Computed values

Mn2Fe4CoNi4Pd [#25]; DFT-HSE06 (remark: doubtful: it includes the strain energy of another functional's geometry); energy of mixing from Mn2Fe4CoNi5 and Mn2Fe4CoPd5 in the Pmm2 structure: -14.03 meV/atom